Computed values

Crystal & Space group & Functional & Fractional change in magnetic moment per fractional change in volume & K [GPa] \\
\hline
Fe3CuAl4 & P4/mmm & r²SCAN & 2.34 & 114 \\